DFT results

| Compound | Symmetry | Case | Functional | Density of states within about 0.2 eV of the Fermi level [states/eV per atom] |
|---|---|---|---|---|
| AuZn2Ga | - | (110) film, about 7 Å thick, with Hf for the outermost Au | DFT-LDA | 0.527 |
| Ag2GeS3 | #44 | - | OFR2 | 0.046 |